DFT results

With HSE06 on r2SCAN+rVV10 geometries, we obtain for monoclinic (P21/c) ZrO2 with La on 6.25% of the cation sites, Ti on 3.12% of the cation sites and compensating vacancies on 1.56% of the O sites (stress-free, one quasi-random Zr29La2TiO63 cell) (remark: not checked against measurements) a calculated VBM–CBM gap (counting any defect levels) of 4.41 eV. Calculations on the reaction Ru(EtCp)2(g) + 37/3 O3(g) → Ru(s) + 14 CO2(g) + 9 H2O(g) with rev-vdW-DF2 (remark: this method missed its lab check, putting depositions too far uphill) yield a reaction energy from total electronic energies of -92.28 eV, a reaction free energy at 200 °C with each gas at 1 bar of -98.27 eV, a reaction free energy at 300 °C with each gas at 1 bar of -99.63 eV and a reaction free energy at 400 °C with each gas at 1 bar of -100.96 eV. Calculations on (tert-butylimido)tris(dimethylamido)tantalum adsorbed on a full inhibitor layer of aniline (bound by aniline → C6H6N* + ½ H2; 2.0 per nm²) on clean W(110) (in-plane cell area 1.48 nm²) with optB88-vdW//r2SCAN+rVV10 (remark: not checked against measurements) yield an adsorption energy for molecular (undissociated) adsorption, negative if favourable of -1.26 eV. Calculations on atomic Zr adsorbed on Si-terminated ZrSi2(021) (axes c < a < b) with RPBE//rev-vdW-DF2 (remark: the same calculation in rev-vdW-DF2 missed its lab check) yield a formation energy referenced to solid Zr of -0.44 eV. With r2SCAN+rVV10 on rescaled r2SCAN geometries, we obtain for an Oᵢ center in niobium (Im3̄m) (H₂O/H₂ atmosphere at 1 bar per gas, in the absence of compound formation) (remark: the same calculation in r2SCAN missed its lab check on heats of solution; beyond the dilute limit, so only a formal value) a log10 of the oxygen solubility (atoms per host atom) at 100 °C of 27.4, a log10 of the oxygen solubility (atoms per host atom) at 400 °C of 14.5 and a log10 of the oxygen solubility (atoms per host atom) at 800 °C of 8.7. Calculations on the gas-phase reaction Ni(dmamp)2 + H2 → NiH(dmamp) + Hdmamp (dmamp: 1-dimethylamino-2-methyl-2-propoxo) with ωB97M(2)//PBE0-D3(BJ) (remark: not checked against measurements; far from the other functionals; a ground state's spin is unsure) yield a reaction enthalpy change, ΔH_rxn (298 K) of 218.1 kJ/mol. With r2SCAN with HSE06 band edges, we obtain for Au on Ti's site in rutile TiO2 (P42/mnm) (remark: a further charge may be stable) a maximum stable charge state, q_max of 1 e and a minimum stable charge q_min of -3 e. Calculations on Mg on Si's site next to O on N's site in beta-Si3N4 (P63/m) (charge +1, spin 1, on the N site with 3 Si at a mean 1.74 Å, about C1 symmetry, nucleus: N with 2 Si at 1.73 to 1.74 Å and 1 Mg at 2.01 Å, 3.09 Å from the atom with the most spin) with hybrid DFT (HSE06) yield a ¹⁴N A-tensor eigenvalue of smallest magnitude of -6.23 MHz, a principal component of A(¹⁴N) with the second-largest magnitude of -6.39 MHz, a largest-magnitude principal value of the ¹⁴N hyperfine tensor of 44.0 MHz and a core spin-polarisation contribution to the ¹⁴N Fermi contact term of -16.6 MHz. Calculations on W atom occupying the B lattice site of a freestanding h-BN single layer with dielectric-dependent range-separated hybrid r2SCAN yield a favored charge state with the Fermi energy at the gap centre of 0.00 e, a highest thermodynamically stable charge state of 1 e and a most negative thermodynamically stable charge of -1 e. Calculations on the (F_O–B_Si) defect complex in alpha-quartz silica (P3₂21) (charge -1, spin 1/2, about C1 symmetry, nucleus: F with 1 B at 1.48 Å, part of the defect, 2.1 Å from the atom with the most spin) with hybrid DFT (HSE06) (remark: this charge is never the stable one; in a test radical the isotropic part was over 25% off the all-electron value) yield a smallest-magnitude ¹⁹F HFC tensor principal component of 908 MHz, an intermediate-magnitude principal value of the ¹⁹F hyperfine tensor of 909 MHz, a principal value of A(¹⁹F) with the largest magnitude of 1269 MHz and a core spin-polarization component of the ¹⁹F isotropic HFCC of -63.6 MHz. Calculations on vacant O site in amorphous In–Zn oxide (In:Zn = 1:3) (153-atom supercell, sample 2) with HISS (remark: a learned potential made the glass; not checked against measurements) yield an energy separation E_C − E_T for the +2/0 transition between the lowest-energy sites of the two charge states of -0.48 eV. Calculations on the gas-phase dissociative ionization e⁻ + Ti(OMe) → Ti + OCH3⁺ (rearranged) + 2 e⁻ with r2SCAN-D4//ωB97X-D3(BJ) (remark: not checked against measurements; a ground state's spin is unsure) yield an E_th (thermochemical, 0 K) of 11.97 eV. With DFT (PBEsol), we obtain for a perfect crystal of bcc Mo (pulled normal to (111) at 0 K with the lateral lattice held and no shear, in its smallest cell, which allows no slip) (remark: not checked against measurements) an ideal tensile strength (maximum normal stress) of 45.9 GPa. With RPBE on r2SCAN geometries, we obtain for Si substituted at the Ru position in non-crystalline Ru₃₇Ta₃₇N₂₆ (averaged over sites) (remark: not checked against measurements; a learned potential made the glass; only 2 sites gave a value; sites were chosen for an easy hop of the host's atom) a hopping barrier to a neighbouring vacant Ru site of 1.27 eV. Calculations on the gas-phase dissociation iPrCp → C5H4 (SMILES [C]1C=CC=C1) + iPr (parent molecule: isopropylcyclopentadienyl radical) with B2GP-PLYP-D3(BJ)//ωB97X-D3(BJ) (remark: not checked against measurements) yield a bond dissociation energy at 0 K of 4.31 eV. With LAK on r2SCAN geometries, we obtain for an O atom (bonded to 3 Ga; 3.17 Å from the defect) at an O vacancy (charge +2; the missing O was bonded to 2 In and 1 Ga; nearest metals Ga at 1.9 Å, In at 2.4 Å, In at 2.6 Å, Ga at 3.5 Å and Ga at 3.5 Å) in amorphous InGaZnO₄ quenched at 270 K/ps (remark: such values missed their lab check; a learned potential made the glass) a ¹⁷O quadrupolar coupling constant C_Q of 6.54 MHz.